Relaxed structures from a DFT study of these cases:
- the reaction Sn(dmae)* + F* + Hdmae(g) → Sn(dmae)2* + HF(g) (dmae = 2-dimethylaminoethoxide) at a top Sn atom (originally bonded to 6 F) on SnF4(001)
- the reaction Sn(dmae)2* + 2 F* → Sn vacancy + SnF2(dmae)2(g) (dmae = 2-dimethylaminoethoxide) at a top Sn atom (originally bonded to 6 F) on SnF4(001)
- the reaction Sn* + 4 F* → Sn vacancy + SnF4(g) at a top Sn atom (originally bonded to 6 F) on SnF4(001)
- the reaction Sn* + 4 F* + 2 Hdmae(g) → Sn vacancy + SnF2(dmae)2(g) + 2 HF(g) (dmae = 2-dimethylaminoethoxide) at a top Sn atom (originally bonded to 6 F) on SnF4(001)
- the etch reaction SnF4(s) + 2 Hdmae(g) → SnF2(dmae)2(g) + 2 HF(g) (dmae = 2-dimethylaminoethoxide) of bulk SnF4 (I4/mmm)
- a top Sn atom (originally bonded to 6 F) carrying 1 dmae (the surface has 1 F fewer; dmae = 2-dimethylaminoethoxide) on SnF4(001)
- a top Sn atom (originally bonded to 6 F) carrying 2 dmae (the surface has 2 F fewer; dmae = 2-dimethylaminoethoxide) on SnF4(001)

They can include metastable forms and reference structures, such as a clean host or a free molecule. Learned potentials proposed many of the starting structures, and made any amorphous part.

A slab (C8F118H20N2O2Sn30), relaxed in r2SCAN+rVV10 with the first 40 atoms held:
180
Lattice="12.8433 0 0 0.0001 12.8432 0 0 0 30" pbc="T T F"
F 6.421 -0.001 6
F 2.568 1.284 6
F 11.558 2.568 6
F 7.705 3.852 6
F 3.853 5.136 6
F 0 6.421 6
F 8.99 7.705 6
F 5.137 8.99 6
F 1.284 10.274 6
F 10.274 11.558 6
Sn 6.421 -0.001 7.871
F 4.495 0.642 7.851
F 10.916 0.641 7.852
Sn 2.568 1.284 7.872
F 0.641 1.926 7.852
F 7.064 1.926 7.851
Sn 11.558 2.568 7.872
F 3.21 3.21 7.852
F 9.632 3.211 7.852
Sn 7.705 3.852 7.872
F 5.779 4.495 7.852
F 12.201 4.494 7.852
Sn 3.852 5.137 7.872
F 1.926 5.779 7.852
F 8.348 5.779 7.852
Sn -0.001 6.421 7.871
F 4.495 7.063 7.851
F 10.916 7.063 7.852
Sn 8.99 7.705 7.872
F 0.642 8.347 7.852
F 7.063 8.348 7.852
Sn 5.137 8.989 7.872
F 3.21 9.632 7.852
F 9.633 9.632 7.852
Sn 1.284 10.274 7.872
F 5.779 10.916 7.852
F 12.201 10.916 7.852
Sn 10.274 11.558 7.872
F 1.927 12.2 7.852
F 8.348 12.2 7.852
F 6.419 0 9.761
F 2.572 1.284 9.761
F 8.975 1.282 9.811
F 5.14 2.549 9.825
F 11.564 2.565 9.762
F 1.291 3.849 9.807
F 7.706 3.848 9.762
F 3.855 5.132 9.762
F 10.27 5.137 9.803
F -0.001 6.419 9.761
F 6.427 6.435 9.809
F 2.57 7.699 9.802
F 8.988 7.708 9.762
F 5.137 8.994 9.762
F 11.555 8.989 9.793
F 1.284 10.277 9.762
F 7.69 10.283 9.832
F 10.266 11.56 9.762
F 0.009 12.841 9.794
F 3.862 11.571 9.852
Sn 12.84 -0.001 11.684
F 10.917 0.641 11.668
Sn 8.992 1.283 11.701
F 0.683 1.912 11.713
F 7.057 1.891 11.744
Sn 5.141 2.57 11.715
F 3.204 3.183 11.719
F 9.641 3.209 11.695
Sn 1.288 3.852 11.697
F 5.79 4.499 11.671
F 12.205 4.492 11.683
Sn 10.277 5.135 11.693
F 1.939 5.776 11.7
F 8.354 5.785 11.708
Sn 6.423 6.421 11.699
F 4.495 7.066 11.713
F 10.913 7.063 11.694
Sn 2.568 7.707 11.692
F 0.635 8.339 11.687
F 7.048 8.352 11.717
Sn 11.554 8.989 11.683
F 3.216 9.626 11.687
F 9.627 9.629 11.693
Sn 7.701 10.275 11.722
F 12.19 10.917 11.685
Sn 3.849 11.56 11.743
F 1.931 12.234 11.722
F 8.298 12.217 11.738
F 4.501 0.641 11.76
F 5.782 10.946 11.765
F 12.811 0.002 13.573
F 9.045 1.282 13.589
F 11.641 2.553 13.613
F 5.174 2.674 13.596
F 7.762 3.836 13.637
F 1.281 3.855 13.586
F 10.31 5.134 13.585
F 0.016 6.407 13.629
F 6.417 6.406 13.59
F 2.558 7.718 13.584
F 11.546 8.976 13.574
F 1.253 10.28 13.571
F 7.713 10.262 13.61
F 3.77 11.48 13.63
F 10.214 11.564 13.604
F 3.847 5.11 13.651
F 8.971 7.711 13.658
F 5.129 9.023 13.692
F 2.825 1.212 13.892
F 6.062 0.049 13.991
Sn 11.688 2.529 15.498
Sn 7.776 3.782 15.526
Sn 3.884 5.098 15.537
Sn 0.022 6.426 15.516
Sn 8.969 7.682 15.545
F 0.624 8.363 15.53
Sn 1.201 10.315 15.455
F 12.081 10.845 15.491
Sn 10.154 11.587 15.492
F 10.954 0.634 15.568
F 7.348 1.838 15.629
F 9.764 3.24 15.582
F 5.826 4.471 15.573
F 12.295 4.472 15.583
F 8.391 5.739 15.559
F 1.977 5.86 15.607
F 4.483 7.058 15.571
F 10.923 7.059 15.563
Sn 5.111 9.009 15.579
F 9.548 9.638 15.606
F 3.149 9.665 15.591
F 8.271 12.226 15.636
F 1.585 12.281 15.63
F 0.77 1.896 15.67
F 2.925 3.311 15.714
F 7.006 8.222 15.651
Sn 2.837 1.185 15.782
F 6.054 10.774 15.789
Sn 6.152 0.087 15.881
F 4.848 1.798 16.033
O 4.071 12.385 16.308
F 11.658 2.546 17.398
F 7.768 3.875 17.412
F 3.952 5.13 17.428
F 0.009 6.424 17.398
F 9.012 7.678 17.426
F 1.152 10.256 17.356
F 10.341 11.586 17.379
F 4.982 8.966 17.466
H 2.951 11.342 17.695
C 3.813 12.009 17.675
O 6.502 0.171 17.789
H 0.329 1.169 17.943
N 2.449 1.209 17.963
H 8.316 12.026 18.033
H 1.096 12.403 18.01
H 8.997 1.476 18.116
H 1.667 3.168 18.094
H 4.667 11.46 18.066
H 3.439 3.07 18.23
C 1.148 0.588 18.352
C 3.579 0.404 18.519
H 4.474 1.025 18.52
C 2.5 2.595 18.5
C 7.344 12.124 18.511
H 6.9 11.121 18.583
H 6.633 2.362 18.989
C 9.24 1.416 19.192
H 9.969 0.615 19.329
H 1.094 0.612 19.442
H 3.327 0.13 19.547
H 9.696 2.365 19.472
H 2.412 2.541 19.587
C 7.533 12.682 19.924
N 8.075 1.174 20.014
C 7.102 2.244 19.977
H 7.592 3.187 20.221
H 8.211 11.979 20.426
H 6.583 12.664 20.464
H 6.325 2.054 20.72

A slab (C8F118H20N2O2Sn30), relaxed in r2SCAN+rVV10 with the first 40 atoms held:
180
Lattice="12.8433 0 0 0.0001 12.8432 0 0 0 30" pbc="T T F"
F 6.421 -0.001 6
F 2.568 1.284 6
F 11.558 2.568 6
F 7.705 3.852 6
F 3.853 5.136 6
F 0 6.421 6
F 8.99 7.705 6
F 5.137 8.99 6
F 1.284 10.274 6
F 10.274 11.558 6
Sn 6.421 -0.001 7.871
F 4.495 0.642 7.851
F 10.916 0.641 7.852
Sn 2.568 1.284 7.872
F 0.641 1.926 7.852
F 7.064 1.926 7.851
Sn 11.558 2.568 7.872
F 3.21 3.21 7.852
F 9.632 3.211 7.852
Sn 7.705 3.852 7.872
F 5.779 4.495 7.852
F 12.201 4.494 7.852
Sn 3.852 5.137 7.872
F 1.926 5.779 7.852
F 8.348 5.779 7.852
Sn -0.001 6.421 7.871
F 4.495 7.063 7.851
F 10.916 7.063 7.852
Sn 8.99 7.705 7.872
F 0.642 8.347 7.852
F 7.063 8.348 7.852
Sn 5.137 8.989 7.872
F 3.21 9.632 7.852
F 9.633 9.632 7.852
Sn 1.284 10.274 7.872
F 5.779 10.916 7.852
F 12.201 10.916 7.852
Sn 10.274 11.558 7.872
F 1.927 12.2 7.852
F 8.348 12.2 7.852
F 0.009 -0.001 9.794
F 6.418 0 9.761
F 2.573 1.284 9.761
F 8.976 1.282 9.81
F 5.14 2.55 9.824
F 11.564 2.565 9.762
F 1.291 3.849 9.809
F 7.706 3.848 9.762
F 3.855 5.132 9.762
F 10.271 5.137 9.803
F -0.001 6.42 9.761
F 6.427 6.434 9.809
F 2.57 7.699 9.803
F 8.989 7.709 9.762
F 5.137 8.994 9.762
F 11.556 8.989 9.793
F 1.284 10.277 9.762
F 7.69 10.284 9.831
F 10.266 11.56 9.762
F 3.862 11.571 9.85
Sn 12.841 0 11.683
F 10.918 0.642 11.668
Sn 8.993 1.284 11.7
F 0.683 1.912 11.714
F 7.058 1.892 11.743
Sn 5.141 2.57 11.714
F 3.205 3.184 11.72
F 9.642 3.209 11.695
Sn 1.288 3.852 11.699
F 5.788 4.5 11.672
F 12.205 4.493 11.684
Sn 10.278 5.136 11.693
F 1.939 5.776 11.701
F 8.355 5.786 11.708
Sn 6.423 6.422 11.699
F 4.495 7.065 11.714
F 10.913 7.063 11.695
Sn 2.568 7.707 11.693
F 0.635 8.338 11.688
F 7.047 8.353 11.716
Sn 11.554 8.99 11.682
F 3.217 9.626 11.687
F 9.627 9.629 11.692
Sn 7.701 10.276 11.721
F 12.189 10.917 11.684
Sn 3.849 11.561 11.741
F 1.931 12.235 11.721
F 8.299 12.217 11.737
F 4.501 0.641 11.759
F 5.782 10.946 11.764
F 12.811 0.001 13.572
F 9.045 1.283 13.588
F 11.643 2.556 13.614
F 5.176 2.674 13.595
F 7.763 3.838 13.634
F 1.281 3.854 13.588
F 10.31 5.136 13.585
F 0.02 6.402 13.633
F 6.417 6.406 13.59
F 2.558 7.719 13.585
F 11.545 8.977 13.573
F 1.253 10.282 13.568
F 7.713 10.263 13.609
F 3.77 11.482 13.629
F 10.213 11.565 13.605
F 3.842 5.111 13.658
F 8.967 7.714 13.658
F 5.13 9.02 13.693
F 2.824 1.215 13.892
F 6.064 0.05 13.988
Sn 11.687 2.53 15.5
Sn 7.776 3.784 15.523
Sn 3.883 5.099 15.543
Sn 0.021 6.427 15.519
Sn 8.97 7.684 15.544
F 0.623 8.365 15.527
Sn 1.2 10.315 15.453
F 12.08 10.847 15.491
Sn 10.152 11.589 15.493
F 10.954 0.636 15.565
F 7.347 1.841 15.626
F 9.764 3.242 15.58
F 5.826 4.47 15.571
F 12.295 4.473 15.589
F 8.391 5.741 15.556
F 1.977 5.862 15.62
F 4.483 7.058 15.576
F 10.923 7.062 15.557
Sn 5.111 9.011 15.579
F 9.548 9.64 15.607
F 3.149 9.666 15.588
F 8.27 12.227 15.638
F 1.585 12.282 15.627
F 0.769 1.896 15.671
F 2.923 3.311 15.721
F 7.006 8.223 15.655
Sn 2.836 1.185 15.781
F 6.054 10.776 15.786
Sn 6.151 0.089 15.879
F 4.847 1.798 16.029
O 4.071 12.385 16.306
F 11.656 2.543 17.399
F 7.769 3.879 17.41
F 3.961 5.127 17.433
F 0.002 6.433 17.401
F 9.019 7.678 17.425
F 1.153 10.254 17.353
F 10.341 11.589 17.38
F 4.979 8.972 17.466
H 2.957 11.335 17.693
C 3.814 12.008 17.673
O 6.498 0.178 17.786
H 0.324 1.153 17.935
N 2.444 1.203 17.962
H 8.323 12.056 18.045
H 1.099 12.39 18.005
H 8.981 1.518 18.124
H 1.653 3.159 18.105
H 4.672 11.464 18.063
H 3.425 3.067 18.239
C 1.145 0.576 18.346
C 3.576 0.4 18.517
H 4.468 1.025 18.518
C 2.488 2.587 18.506
C 7.346 12.144 18.516
H 6.915 11.136 18.59
H 6.599 2.376 18.965
C 9.214 1.459 19.202
H 9.945 0.663 19.347
H 1.086 0.6 19.437
H 3.325 0.125 19.545
H 9.662 2.412 19.485
H 2.4 2.525 19.592
C 7.517 12.712 19.928
N 8.043 1.211 20.014
C 7.059 2.269 19.96
H 7.534 3.22 20.202
H 8.198 12.021 20.441
H 6.562 12.687 20.459
H 6.275 2.074 20.695

A slab (C8F118H20N2O2Sn30), relaxed in r2SCAN+rVV10 with the first 40 atoms held:
180
Lattice="12.8433 0 0 0.0001 12.8432 0 0 0 30" pbc="T T F"
F 6.421 -0.001 6
F 2.568 1.284 6
F 11.558 2.568 6
F 7.705 3.852 6
F 3.853 5.136 6
F 0 6.421 6
F 8.99 7.705 6
F 5.137 8.99 6
F 1.284 10.274 6
F 10.274 11.558 6
Sn 6.421 -0.001 7.871
F 4.495 0.642 7.851
F 10.916 0.641 7.852
Sn 2.568 1.284 7.872
F 0.641 1.926 7.852
F 7.064 1.926 7.851
Sn 11.558 2.568 7.872
F 3.21 3.21 7.852
F 9.632 3.211 7.852
Sn 7.705 3.852 7.872
F 5.779 4.495 7.852
F 12.201 4.494 7.852
Sn 3.852 5.137 7.872
F 1.926 5.779 7.852
F 8.348 5.779 7.852
Sn -0.001 6.421 7.871
F 4.495 7.063 7.851
F 10.916 7.063 7.852
Sn 8.99 7.705 7.872
F 0.642 8.347 7.852
F 7.063 8.348 7.852
Sn 5.137 8.989 7.872
F 3.21 9.632 7.852
F 9.633 9.632 7.852
Sn 1.284 10.274 7.872
F 5.779 10.916 7.852
F 12.201 10.916 7.852
Sn 10.274 11.558 7.872
F 1.927 12.2 7.852
F 8.348 12.2 7.852
F 6.419 0.001 9.76
F 2.574 1.283 9.76
F 8.977 1.28 9.804
F 5.141 2.547 9.814
F 11.563 2.565 9.762
F 1.29 3.848 9.809
F 7.706 3.848 9.762
F 3.855 5.132 9.761
F 10.272 5.137 9.805
F 0 6.42 9.761
F 6.426 6.439 9.813
F 2.571 7.699 9.805
F 8.988 7.709 9.761
F 5.136 8.994 9.761
F 11.554 8.989 9.797
F 1.284 10.275 9.762
F 7.688 10.283 9.844
F 10.265 11.559 9.762
F 0.011 12.84 9.798
F 3.863 11.571 9.859
F 10.919 0.637 11.661
Sn 8.995 1.282 11.694
F 0.681 1.911 11.714
F 7.062 1.893 11.737
Sn 5.143 2.57 11.703
F 3.205 3.179 11.713
F 9.642 3.209 11.69
Sn 1.289 3.851 11.699
F 5.788 4.501 11.663
F 12.204 4.49 11.684
Sn 10.277 5.135 11.695
F 1.94 5.775 11.698
F 8.356 5.789 11.702
Sn 6.424 6.422 11.703
F 4.496 7.068 11.72
F 10.91 7.064 11.696
Sn 2.567 7.707 11.695
F 0.634 8.339 11.688
F 7.045 8.354 11.722
Sn 11.553 8.989 11.687
F 3.219 9.625 11.692
F 9.624 9.625 11.699
Sn 7.699 10.276 11.734
F 12.184 10.917 11.687
F 1.93 12.233 11.72
F 8.299 12.217 11.738
Sn 12.841 12.842 11.688
F 4.506 0.64 11.763
F 5.78 10.945 11.771
Sn 3.848 11.561 11.75
F 9.06 1.278 13.578
F 11.64 2.546 13.619
F 5.191 2.669 13.58
F 1.28 3.854 13.587
F 7.775 3.871 13.636
F 10.311 5.137 13.585
F 0.019 6.402 13.628
F 6.417 6.406 13.592
F 2.558 7.719 13.585
F 11.537 8.975 13.577
F 1.237 10.277 13.577
F 7.715 10.262 13.621
F 3.751 11.484 13.634
F 10.199 11.559 13.625
F 12.806 12.84 13.575
F 3.839 5.089 13.652
F 8.946 7.696 13.676
F 5.154 9.044 13.725
F 2.809 1.217 13.9
F 6.055 12.826 14.025
F 7.35 1.827 15.514
Sn 11.683 2.521 15.504
Sn 7.767 3.766 15.524
Sn 3.88 5.094 15.538
Sn 0.02 6.42 15.515
F 4.488 7.048 15.533
F 10.921 7.048 15.546
F 0.615 8.361 15.526
Sn 1.2 10.31 15.463
F 12.08 10.852 15.506
Sn 10.145 11.576 15.512
F 10.934 0.627 15.579
F 9.762 3.24 15.575
F 5.824 4.469 15.567
F 12.297 4.465 15.583
F 8.381 5.723 15.604
F 1.976 5.867 15.61
Sn 8.967 7.665 15.562
Sn 5.108 9.008 15.611
F 9.547 9.622 15.611
F 3.148 9.672 15.581
F 1.609 12.27 15.631
F 0.759 1.881 15.668
F 2.901 3.32 15.729
F 7.007 8.213 15.706
F 8.256 12.206 15.682
Sn 2.844 1.182 15.791
Sn 6.153 0.099 15.912
F 6.051 10.763 15.872
F 4.833 1.817 15.963
O 4.101 12.404 16.345
F 11.653 2.539 17.4
F 7.741 3.777 17.409
F 3.956 5.142 17.426
F 12.838 6.43 17.396
F 9.056 7.654 17.441
F 1.158 10.243 17.361
F 10.316 11.561 17.397
F 4.89 8.871 17.481
H 3.014 11.33 17.735
C 3.853 12.026 17.719
O 6.462 0.418 17.784
H 0.31 1.105 17.915
H 8.017 10.344 17.943
N 2.429 1.202 17.964
H 1.121 12.361 18.015
H 8.37 12.434 18.038
H 1.593 3.14 18.085
H 4.739 11.526 18.126
H 3.367 3.09 18.236
C 1.139 0.552 18.342
C 3.572 0.425 18.539
H 4.452 1.068 18.538
C 2.438 2.592 18.497
C 7.593 0.108 18.596
H 7.085 8.991 18.584
C 7.559 9.935 18.844
H 8.017 1.054 18.95
H 1.069 0.59 19.431
N 6.558 10.847 19.374
H 3.315 0.16 19.569
H 2.342 2.536 19.583
H 8.367 9.731 19.566
C 7.132 12.12 19.776
H 5.355 9.31 20.105
H 6.365 12.682 20.318
C 5.832 10.223 20.465
H 7.989 11.99 20.466
H 5.054 10.899 20.829
H 6.483 9.963 21.318

A slab (C8F118H20N2O2Sn30), relaxed in r2SCAN+rVV10 with the first 40 atoms held:
180
Lattice="12.8433 0 0 0.0001 12.8432 0 0 0 30" pbc="T T F"
F 6.421 -0.001 6
F 2.568 1.284 6
F 11.558 2.568 6
F 7.705 3.852 6
F 3.853 5.136 6
F 0 6.421 6
F 8.99 7.705 6
F 5.137 8.99 6
F 1.284 10.274 6
F 10.274 11.558 6
Sn 6.421 -0.001 7.871
F 4.495 0.642 7.851
F 10.916 0.641 7.852
Sn 2.568 1.284 7.872
F 0.641 1.926 7.852
F 7.064 1.926 7.851
Sn 11.558 2.568 7.872
F 3.21 3.21 7.852
F 9.632 3.211 7.852
Sn 7.705 3.852 7.872
F 5.779 4.495 7.852
F 12.201 4.494 7.852
Sn 3.852 5.137 7.872
F 1.926 5.779 7.852
F 8.348 5.779 7.852
Sn -0.001 6.421 7.871
F 4.495 7.063 7.851
F 10.916 7.063 7.852
Sn 8.99 7.705 7.872
F 0.642 8.347 7.852
F 7.063 8.348 7.852
Sn 5.137 8.989 7.872
F 3.21 9.632 7.852
F 9.633 9.632 7.852
Sn 1.284 10.274 7.872
F 5.779 10.916 7.852
F 12.201 10.916 7.852
Sn 10.274 11.558 7.872
F 1.927 12.2 7.852
F 8.348 12.2 7.852
F 0.009 -0.001 9.794
F 6.419 0 9.761
F 2.573 1.284 9.761
F 8.976 1.283 9.812
F 5.141 2.549 9.827
F 11.563 2.566 9.762
F 1.291 3.849 9.81
F 7.706 3.847 9.762
F 3.855 5.132 9.762
F 10.27 5.135 9.807
F -0.001 6.419 9.761
F 6.427 6.432 9.809
F 2.57 7.698 9.802
F 8.988 7.707 9.762
F 5.138 8.994 9.762
F 11.557 8.987 9.79
F 1.285 10.277 9.762
F 7.69 10.282 9.825
F 10.266 11.56 9.762
F 3.863 11.571 9.85
Sn 12.841 -0.001 11.683
F 10.92 0.647 11.667
Sn 8.993 1.282 11.702
F 0.682 1.912 11.716
F 7.059 1.893 11.747
Sn 5.141 2.569 11.717
F 3.204 3.183 11.72
F 9.64 3.208 11.701
Sn 1.288 3.851 11.7
F 5.791 4.498 11.674
F 12.204 4.49 11.686
Sn 10.277 5.134 11.698
F 1.938 5.776 11.7
F 8.353 5.78 11.709
Sn 6.423 6.42 11.699
F 4.495 7.063 11.711
F 10.913 7.062 11.693
Sn 2.568 7.706 11.692
F 0.635 8.337 11.688
F 7.048 8.351 11.712
Sn 11.555 8.988 11.68
F 3.217 9.626 11.684
F 9.627 9.624 11.686
Sn 7.702 10.274 11.715
F 12.193 10.915 11.68
Sn 3.849 11.56 11.741
F 1.933 12.236 11.719
F 8.296 12.217 11.732
F 4.502 0.64 11.759
F 5.783 10.946 11.762
F 12.813 0 13.571
F 9.044 1.275 13.589
F 11.642 2.561 13.627
F 5.172 2.676 13.598
F 1.283 3.854 13.59
F 10.309 5.135 13.589
F 0.015 6.399 13.634
F 6.415 6.406 13.59
F 2.559 7.719 13.583
F 11.543 8.977 13.571
F 1.255 10.282 13.566
F 7.716 10.259 13.603
F 3.773 11.48 13.628
F 10.221 11.564 13.579
F 7.765 3.834 13.655
F 3.843 5.113 13.651
F 8.965 7.698 13.655
F 5.129 9.019 13.685
F 2.827 1.213 13.892
F 6.06 0.06 13.996
Sn 11.688 2.527 15.512
Sn 7.773 3.782 15.544
Sn 3.882 5.1 15.536
Sn 0.02 6.426 15.52
Sn 8.968 7.681 15.543
F 0.622 8.366 15.524
Sn 1.201 10.316 15.451
F 12.083 10.85 15.485
Sn 10.152 11.586 15.467
F 10.953 0.632 15.557
F 7.355 1.837 15.642
F 9.762 3.243 15.6
F 5.822 4.472 15.571
F 12.295 4.471 15.605
F 8.391 5.738 15.575
F 1.974 5.858 15.61
F 4.48 7.06 15.571
F 10.922 7.058 15.563
F 7.004 8.221 15.649
Sn 5.111 9.01 15.572
F 9.552 9.634 15.58
F 3.149 9.665 15.585
F 8.268 12.218 15.615
F 1.594 12.283 15.629
F 0.773 1.897 15.68
F 2.932 3.308 15.714
Sn 2.846 1.184 15.781
F 6.056 10.772 15.774
Sn 6.166 0.083 15.885
F 4.858 1.795 16.038
O 4.081 12.383 16.307
F 11.65 2.522 17.411
F 7.741 3.882 17.428
F 3.949 5.136 17.426
F 0.008 6.44 17.403
F 9.014 7.699 17.423
F 1.157 10.259 17.352
F 10.318 11.582 17.358
F 4.982 8.978 17.46
H 2.961 11.35 17.699
C 3.825 12.014 17.675
O 6.566 0.152 17.783
H 0.344 1.167 17.955
N 2.464 1.211 17.964
H 1.113 12.402 18.01
H 1.673 3.167 18.096
H 4.675 11.46 18.066
H 8.244 11.798 18.114
H 3.445 3.077 18.229
C 1.166 0.586 18.357
C 3.599 0.411 18.515
H 4.493 1.034 18.504
H 8.672 1.651 18.487
C 2.508 2.598 18.5
H 6.693 11.035 18.494
C 7.248 11.982 18.521
H 1.118 0.604 19.448
H 10.116 12.508 19.351
H 3.357 0.142 19.547
C 8.376 1.784 19.54
H 7.371 2.202 19.549
H 2.421 2.545 19.587
H 9.063 2.503 19.99
C 7.351 12.457 19.979
H 6.392 0.069 20.251
N 8.41 0.545 20.289
C 9.733 12.802 20.341
H 7.488 11.571 20.605
H 10.425 0.69 20.764
H 9.724 11.92 20.982

A slab (C8F118H20N2O2Sn30), relaxed in r2SCAN+rVV10 with the first 40 atoms held:
180
Lattice="12.8433 0 0 0.0001 12.8432 0 0 0 30" pbc="T T F"
F 6.421 -0.001 6
F 2.568 1.284 6
F 11.558 2.568 6
F 7.705 3.852 6
F 3.853 5.136 6
F 0 6.421 6
F 8.99 7.705 6
F 5.137 8.99 6
F 1.284 10.274 6
F 10.274 11.558 6
Sn 6.421 -0.001 7.871
F 4.495 0.642 7.851
F 10.916 0.641 7.852
Sn 2.568 1.284 7.872
F 0.641 1.926 7.852
F 7.064 1.926 7.851
Sn 11.558 2.568 7.872
F 3.21 3.21 7.852
F 9.632 3.211 7.852
Sn 7.705 3.852 7.872
F 5.779 4.495 7.852
F 12.201 4.494 7.852
Sn 3.852 5.137 7.872
F 1.926 5.779 7.852
F 8.348 5.779 7.852
Sn -0.001 6.421 7.871
F 4.495 7.063 7.851
F 10.916 7.063 7.852
Sn 8.99 7.705 7.872
F 0.642 8.347 7.852
F 7.063 8.348 7.852
Sn 5.137 8.989 7.872
F 3.21 9.632 7.852
F 9.633 9.632 7.852
Sn 1.284 10.274 7.872
F 5.779 10.916 7.852
F 12.201 10.916 7.852
Sn 10.274 11.558 7.872
F 1.927 12.2 7.852
F 8.348 12.2 7.852
F 0.003 0.008 9.805
F 2.575 1.286 9.762
F 8.981 1.28 9.804
F 5.136 2.548 9.838
F 11.558 2.568 9.762
F 1.288 3.846 9.817
F 7.702 3.845 9.762
F 3.854 5.139 9.762
F 10.276 5.143 9.802
F 0.002 6.419 9.761
F 6.418 6.425 9.81
F 2.575 7.709 9.808
F 8.983 7.706 9.762
F 5.137 8.992 9.761
F 11.57 8.982 9.787
F 1.291 10.274 9.762
F 7.687 10.284 9.806
F 10.268 11.56 9.762
F 6.422 12.841 9.761
F 3.871 11.564 9.861
F 9.636 9.618 11.648
Sn 0.004 -0.001 11.696
F 10.924 0.643 11.688
Sn 8.995 1.285 11.693
F 0.654 1.925 11.72
F 7.052 1.882 11.744
Sn 5.139 2.567 11.728
F 3.211 3.21 11.722
F 9.631 3.214 11.68
Sn 1.285 3.853 11.707
F 5.773 4.496 11.692
F 12.202 4.493 11.698
Sn 10.275 5.137 11.692
F 1.931 5.778 11.694
F 8.346 5.773 11.697
Sn 6.421 6.42 11.7
F 4.504 7.098 11.726
F 10.914 7.062 11.699
Sn 2.567 7.705 11.698
F 0.639 8.345 11.693
F 7.028 8.357 11.714
Sn 11.559 8.991 11.677
F 3.236 9.621 11.728
Sn 7.709 10.273 11.694
F 12.21 10.914 11.679
F 1.933 12.224 11.695
F 8.316 12.214 11.727
F 4.524 0.631 11.778
F 5.783 10.919 11.759
Sn 3.855 11.557 11.752
F 0.018 -0.001 13.588
F 9.029 1.309 13.579
F 5.145 2.614 13.616
F 11.577 2.563 13.644
F 7.697 3.819 13.629
F 1.284 3.877 13.599
F 10.283 5.118 13.584
F 3.845 5.205 13.65
F 6.403 6.401 13.589
F 12.84 6.413 13.642
F 2.546 7.703 13.587
F 8.921 7.66 13.626
F 11.541 8.982 13.568
F 7.821 10.235 13.574
F 1.262 10.289 13.595
F 3.731 11.545 13.639
F 10.314 11.542 13.583
F 2.633 1.324 13.715
F 5.208 9.243 13.894
F 6.214 12.527 13.986
Sn 11.574 2.541 15.531
Sn 7.667 3.736 15.517
Sn 3.881 5.276 15.534
Sn 12.806 6.443 15.528
Sn 8.901 7.645 15.512
F 9.608 9.57 15.52
Sn 1.272 10.308 15.48
F 12.18 10.924 15.544
Sn 10.227 11.522 15.471
F 8.455 12.424 15.503
F 11 0.588 15.603
Sn 2.644 1.357 15.603
F 7.056 1.84 15.632
F 0.677 1.952 15.594
F 9.625 3.141 15.598
F 5.774 4.526 15.582
F 12.203 4.492 15.6
F 8.391 5.675 15.571
F 1.932 5.882 15.626
F 10.86 7.032 15.552
F 0.528 8.399 15.565
F 3.065 9.4 15.647
F 1.953 12.233 15.604
F 3.151 3.351 15.66
F 4.495 7.21 15.675
F 6.917 8.006 15.711
F 4.6 0.985 15.817
Sn 5.201 9.283 15.783
Sn 6.362 12.574 15.874
F 6.916 10.456 15.969
O 4.695 11.285 16.352
F 11.54 2.553 17.419
F 7.676 3.875 17.408
F 3.927 5.268 17.431
F 12.82 6.465 17.411
F 8.991 7.698 17.403
F 1.207 10.324 17.381
F 10.199 11.455 17.362
F 2.502 1.285 17.487
H 8.701 0.691 17.658
C 4.268 11.312 17.729
H 3.205 11.075 17.766
O 6.756 12.775 17.769
H 3.599 7.354 17.924
H 2.854 8.972 18.032
N 4.988 8.954 17.963
H 5.99 7.097 18.064
H 4.409 12.315 18.129
H 7.052 8.517 18.221
C 7.793 0.775 18.262
H 7.465 1.814 18.257
C 3.681 8.346 18.353
C 6.086 8.096 18.484
C 5.097 10.332 18.536
H 6.145 10.63 18.506
H 10.787 0.772 18.81
H 9.332 2.9 19.299
H 3.675 8.266 19.442
H 5.987 8.043 19.57
H 4.759 10.297 19.574
C 8.105 0.324 19.695
H 8.307 12.093 19.69
C 10.541 0.509 19.85
H 10.576 12.268 19.944
H 7.225 0.508 20.32
N 9.246 1.001 20.273
C 9.158 2.447 20.287
H 11.312 0.947 20.486
H 8.17 2.752 20.636
H 9.911 2.845 20.97
